1. W2MoGe6 in No. 21: DFT-LDA formation energy per atom -0.03 eV/atom